Formula & Space group & Case & Theory & Remark & Thermodynamic transition level ε(+1/0) relative to the valence band maximum under -2% biaxial strain in the (001) plane [eV] \\
\hline
HfSiO4 & I41/amd & P on Si's site next to Si on Hf's site, in its lowest form at each charge & HSE06 & the supercell may bias an open shell's anisotropy; a charge isn't stable at this strain; not checked against measurements & 5.748 \\